(101)-oriented α-cristobalite SiO₂ with a single-silanol surface concentration of 4.9 × 10¹⁴ cm⁻², Cl atom (in Cl3H2NW; bonded to W; one of 3 alike) of the adsorbed product of the step O-WCl4* + NH3 → O-WCl3(NH2)* + HCl (earlier: WCl5 binds at O-H and loses Cl as HCl), surface coverage 0.61 nm⁻² by PBEsol ΔSCF on r2SCAN+rVV10 geometries (remark: not checked against measurements; the product may have lower forms) => core-level Cl 2p3/2 binding-energy shift (relative to Cl bonded to H in gaseous HCl) -3.02 eV
P on Si's site with added H near the interface of HfO2/SiO2 on Si0.75Ge0.25(001) strained to Si, 2.1 Å into the Si0.75Ge0.25 from interface 1, the upper (001) face of Si0.75Ge0.25 against SiO2 by r2SCAN (remark: one site in one model; includes a wider rearrangement of the stack; its depth differs with its charge; not checked against measurements) => binding energy (positive if bound) relative to a free H atom (charge +1 before and after) 1.78 eV
(10-10) face of AlN whose topmost Al atoms each carry one NH₂ and whose topmost N atoms each carry one H, band of the symmetric N-H stretch of NH2 bonded to Hf (2 modes per cell) at the reacting site before the step N-H* + N-Hf(NH2)3* → (N)2Hf(NH2)2* + NH3 (earlier: HfCl4 binds at N-H and loses Cl as HCl, then NH3 replaces the grafted group's Cl with NH2, releasing HCl (three times)), slab model with a cell area of 0.9 nm² by r2SCAN+rVV10 => harmonic wavenumber (intensity-weighted mean) 3487 cm-1, anharmonic wavenumber (Morse estimate) 3330 cm-1, harmonic wavenumber with D in place of H 2523 cm-1
wurtzite GaN (P6₃mc), boron–beryllium complex (B_Ga–Be_Ga), charge 0, Cs symmetry, local vibrational mode: the 5th highest of 11, in a phonon gap by r2SCAN (remark: its lab check passed, but had no case like this) => isotope shift of the harmonic wavenumber (¹⁰B in place of ¹¹B at the defect's B) 2.3 cm-1
perovskite CaTiO₃:Zn,Ta (1 Zn_Ti + 2 Ta_Ti per 8 f.u.), minimum-energy configuration among those sampled, fully optimized, P1 symmetry, a ≤ b ≤ c in pseudocubic notation by r2SCAN+rVV10 (remark: not checked against measurements; the cell is polar, so this may be a frozen ferroelectric's response; includes local shifts around the defects) => ionic polarization from formal charges 4.6 μC/cm²
H-capped Ge(100)-(2×1) dimer surface, one H per dimer atom, after Cl substitution of 1.6 H per square nanometre, removal of one surface atom as GeCl(g), in-plane supercell area: 1.28 nm2 by HSE06//r2SCAN+rVV10 (remark: not checked against measurements; an upper bound) => removal energy (at the easiest site found, with any ligands taken from the surface) 4.89 eV
Os-Al compound OsAl (Pm-3m), freestanding 1.95 nm thick membrane with (100) surface orientation, made, 13 atomic planes, both outermost planes Al, [011] transport at 300 K by PBEsol on rescaled r2SCAN geometries (remark: not checked against measurements) => ballistic conductance per width (Fermi level shifted by -0.2 eV) 29.0 G₀/nm, ballistic conductance per width (Fermi level shifted by -0.1 eV) 28.4 G₀/nm, ballistic conductance per width (Fermi level shifted by +0.1 eV) 25.1 G₀/nm, ballistic conductance per width (Fermi level shifted by +0.2 eV) 22.1 G₀/nm
Lu-substituted InGaZnO₄ (R3m, 11.1% of the Zn sublattice, 1.4×10²¹ cm⁻³), crystalline, separate Ga and Zn layers, periodic dopants (q = 0), undoped r2SCAN cell, w/o SOC by r2SCAN (remark: the same calculation in HSE06 missed its lab check) => calculated change in the band gap (undoped host with as many electrons in jellium) -0.002 eV, rise of the absorption edge (undoped host with as many electrons in jellium) 1.355 eV, optical effective mass (undoped host with as many electrons in jellium) 0.465 m_e, unscreened plasma energy (undoped host with as many electrons in jellium) 2.01 eV